Calculated properties

vapor-phase conversion of RhF6 and AlH3 into RhHF5 and AlH2F by exchange of ligands by ωB97X-D3(BJ) => r_Al–F (new bond in product 2) 1.66 Å, Mayer's bond order for the new aluminum-fluorine bond in the second-listed product 1.08, q(Al) (Hirshfeld, second product) 0.61 e
intermediate in the gas-phase exchange of ligands between MoF6 and AlH(CH3)2 to give MoHF5 and Al(CH3)2F, 2S+1 = 1, both reactant-side and product-side bonds present by ωB97X-D3(BJ) => separation of the aluminum and fluorine atoms between which the reaction forms a bond 1.76 Å, Mayer bond order of the new Al–F bond made by the reaction 0.67
an intermediate of the gas-phase ligand exchange TaF5 + Al(N(CH3)2)3 → Ta(N(CH3)2)F4 + Al(N(CH3)2)2F, singlet, with both the old and the new bonds by ωB97X-D3(BJ) => separation of the aluminum and fluorine atoms between which the reaction forms a bond 1.83 Å, Mayer bond order of the new Al–F bond made by the reaction 0.55
the gas-phase ligand exchange PtF6 + AlH(CH3)2 → PtHF5 + Al(CH3)2F by ωB97X-D3(BJ) => r_Al–F (new bond in product 2) 1.67 Å, Mayer's bond order for the new aluminum-fluorine bond in the second-listed product 1.06, q(Al) (Hirshfeld, second product) 0.65 e
an intermediate of the gas-phase ligand exchange TiF4 + Al(N(CH3)2)3 → Ti(N(CH3)2)F3 + Al(N(CH3)2)2F, singlet, with both the old and the new bonds by ωB97X-D3(BJ) => separation of the aluminum and fluorine atoms between which the reaction forms a bond 1.78 Å, Mayer bond order of the new Al–F bond made by the reaction 0.72
gas-phase AlF3 + SiH2 → Al(SiH2F)F2 insertion intermediate, 2S+1 = 1, both reactant-side and product-side bonds present by ωB97X-D3(BJ) => Al–F distance (bond broken in the reaction) 1.99 Å, MBO(Al–F) for the bond broken during the reaction 0.40, separation of the aluminum and silicon atoms between which the reaction forms a bond 2.33 Å, Mayer bond order of the new Al–Si bond made by the reaction 0.88, separation of the silicon and fluorine atoms between which the reaction forms a bond 1.77 Å, Mayer bond order of the new Si–F bond made by the reaction 0.66
activated complex through which MoF6 and AlI3 exchange ligands in the gas phase to form MoF5I and AlFI2, step 2 of 2 on the singlet surface by ωB97X-V => separation of the aluminum and fluorine atoms between which the reaction forms a bond 1.66 Å, Mayer bond order of the new Al–F bond made by the reaction 1.05
gas-phase silylation TS for AlF3 + Si2H6 → Al(SiH3)F2 + SiH3F, singlet reaction channel by ωB97X-D3(BJ) => Al···F separation in the bond undergoing cleavage 1.78 Å, Mayer bond order (MBO) of the Al–F bond being broken 0.62, scissile Si–Si bond length 2.71 Å, Si-Si Mayer bond order (breaking bond) 0.55, incipient Al–Si bond distance 2.48 Å, Al–Si Mayer bond order (forming bond) 0.55